Calculated properties

Na2ZrTeO6 (R-3) / DFT (PBEsol) / single-crystal elastic constant C13 85.34 GPa / single-crystal elastic constant C33 232.1 GPa / single-crystal elastic constant C44 57.38 GPa / VRH Poisson's ratio 0.277 / longitudinal wave velocity of the polycrystalline aggregate 6.867 km/s / transverse elastic wave velocity in the polycrystal 3.813 km/s
RbMgBi (P4/nmm) / DFT (PBEsol) / single-crystal elastic constant C13 11.41 GPa / single-crystal elastic constant C33 27.95 GPa / single-crystal elastic constant C44 8.62 GPa / VRH Poisson's ratio 0.242 / longitudinal wave velocity of the polycrystalline aggregate 2.682 km/s / transverse elastic wave velocity in the polycrystal 1.565 km/s
Cr4FeNb5 (P4/mmm, no. 123) / DFT (PBEsol) / single-crystal elastic constant C13 139.4 GPa / single-crystal elastic constant C33 386.2 GPa / single-crystal elastic constant C44 43.35 GPa / largest single-site spin moment (m_max) 0.695 Bohr magnetons / VRH Poisson's ratio 0.361 / longitudinal wave velocity of the polycrystalline aggregate 6.071 km/s
Fe2PdPt (P4/mmm, no. 123) / DFT (PBEsol) / single-crystal elastic constant C13 160.1 GPa / single-crystal elastic constant C33 319.3 GPa / single-crystal elastic constant C44 125.0 GPa / largest single-site spin moment (m_max) 2.939 Bohr magnetons / VRH Poisson's ratio 0.294 / longitudinal wave velocity of the polycrystalline aggregate 5.230 km/s
Co4MoNb (P-3m1, no. 164) / DFT (PBEsol) / single-crystal elastic constant C13 173.4 GPa / single-crystal elastic constant C33 466.6 GPa / single-crystal elastic constant C44 89.95 GPa / VRH Poisson's ratio 0.307 / longitudinal wave velocity of the polycrystalline aggregate 6.579 km/s / transverse elastic wave velocity in the polycrystal 3.471 km/s
Cd3Mg2Se2Te3 (I-4m2, no. 119) / DFT (PBEsol) / single-crystal elastic constant C13 37.31 GPa / single-crystal elastic constant C33 52.47 GPa / single-crystal elastic constant C44 18.03 GPa / VRH Poisson's ratio 0.360 / longitudinal wave velocity of the polycrystalline aggregate 3.507 km/s / transverse elastic wave velocity in the polycrystal 1.642 km/s
FePt12V3 (P4/mmm, no. 123) / DFT (PBEsol) / single-crystal elastic constant C13 211.8 GPa / single-crystal elastic constant C33 384.9 GPa / single-crystal elastic constant C44 143.8 GPa / largest single-site spin moment (m_max) 3.328 Bohr magnetons / VRH Poisson's ratio 0.309
Hf2InN (R3m, no. 160) / DFT (PBEsol) / single-crystal elastic constant C13 103.6 GPa / single-crystal elastic constant C33 254.6 GPa / single-crystal elastic constant C44 94.54 GPa / VRH Poisson's ratio 0.246 / longitudinal wave velocity of the polycrystalline aggregate 4.783 km/s / transverse elastic wave velocity in the polycrystal 2.775 km/s
GeTaTi2 (P4/mmm, no. 123) / DFT (PBEsol) / single-crystal elastic constant C13 103.2 GPa / single-crystal elastic constant C33 265.0 GPa / single-crystal elastic constant C44 90.77 GPa / VRH Poisson's ratio 0.335
CoPdTi4 (P4/mmm, no. 123) / DFT (PBEsol) / single-crystal elastic constant C13 138.8 GPa / single-crystal elastic constant C33 181.4 GPa / single-crystal elastic constant C44 84.82 GPa / largest single-site spin moment (m_max) 0.512 Bohr magnetons / VRH Poisson's ratio 0.331 / longitudinal wave velocity of the polycrystalline aggregate 5.933 km/s
CaIPSr (R3m, no. 160) / DFT (PBEsol) / single-crystal elastic constant C13 19.75 GPa / single-crystal elastic constant C33 52.19 GPa / single-crystal elastic constant C44 19.65 GPa / VRH Poisson's ratio 0.245
Br2ClIn2K (I4/mmm, no. 139) / DFT (PBEsol) / single-crystal elastic constant C13 7.91 GPa / single-crystal elastic constant C33 44.83 GPa / single-crystal elastic constant C44 2.87 GPa / VRH Poisson's ratio 0.347 / longitudinal wave velocity of the polycrystalline aggregate 2.774 km/s / transverse elastic wave velocity in the polycrystal 1.344 km/s
BaGePtSr (R3m, no. 160) / DFT (PBEsol) / single-crystal elastic constant C13 5.93 GPa / single-crystal elastic constant C33 20.95 GPa / single-crystal elastic constant C44 2.52 GPa / VRH Poisson's ratio 0.321
ZrPd2O6 (P-31m) / DFT (PBEsol) / single-crystal elastic constant C13 175.0 GPa / single-crystal elastic constant C33 228.1 GPa / single-crystal elastic constant C44 127.8 GPa / VRH Poisson's ratio 0.319 / longitudinal wave velocity of the polycrystalline aggregate 7.082 km/s / transverse elastic wave velocity in the polycrystal 3.653 km/s
Br4Cs2Mg (I4/mmm, no. 139) / DFT (LDA) / single-crystal elastic constant C13 12.87 GPa / single-crystal elastic constant C33 44.42 GPa / single-crystal elastic constant C44 3.38 GPa / VRH Poisson's ratio 0.337 / longitudinal wave velocity of the polycrystalline aggregate 2.789 km/s / transverse elastic wave velocity in the polycrystal 1.382 km/s
AlSc2Zn (P4/mmm, no. 123) / DFT (PBEsol) / single-crystal elastic constant C13 71.30 GPa / single-crystal elastic constant C33 108.8 GPa / single-crystal elastic constant C44 86.88 GPa / VRH Poisson's ratio 0.255 / longitudinal wave velocity of the polycrystalline aggregate 6.003 km/s / transverse elastic wave velocity in the polycrystal 3.442 km/s
TiMn2Ga5 (I4/mmm) / DFT (r2SCAN) / single-crystal elastic constant C13 51.57 GPa / single-crystal elastic constant C33 189.2 GPa / single-crystal elastic constant C44 73.37 GPa / largest single-site spin moment (m_max) 3.203 Bohr magnetons / VRH Poisson's ratio 0.200 / longitudinal wave velocity of the polycrystalline aggregate 5.180 km/s